Computed values

Task: estimate the PBEsol result for Cs2PbZn2Se4 (space group C2/m).
Answer: ρ 5.713 g cm⁻³, mean distance to the closest neighbouring atom 2.755 Å, unit-cell parameter a 16.22 Å, b lattice parameter 4.209 Å, lattice parameter c 8.322 Å and lattice angle β of the conventional cell 109.8 degrees

Q: What does HSE06 give for AlNO4 (space group P2_1, No. 4)?
A: The ρ is 2.595 g cm⁻³, the mean distance to the closest neighbouring atom is 1.413 Å, the unit-cell parameter a is 4.486 Å, the b lattice parameter is 7.645 Å, the lattice parameter c is 4.516 Å and the lattice angle β of the conventional cell is 119.8 degrees.

Q: What does r2SCAN give for Pb2Si3 (space group C2/m)?
A: The ρ is 6.124 g cm⁻³, the mean distance to the closest neighbouring atom is 2.487 Å, the unit-cell parameter a is 21.75 Å, the b lattice parameter is 4.253 Å, the lattice parameter c is 6.075 Å and the lattice angle β of the conventional cell is 105.7 degrees.

Task: estimate the r2SCAN result for ordered Sn0.5Ge2.5N4 (space group F-43m, No. 216) (-1.6% biaxial strain in the (001) plane).
Answer: ρ 6.836 g cm⁻³, mean distance to the closest neighbouring atom 1.946 Å, min. Sn–1NN distance 2.007 Å, longest Sn bond length in the first coordination shell 2.007 Å and relative change in the (001) interplanar spacing 1.613 %